Simulation summary

According to PBE, Mg$_{17}$La$_2$Co$_4$ (I$\bar{4}$2m, no. 121) has a max. atomic spin moment m$_s$ of 0.000 μ_B.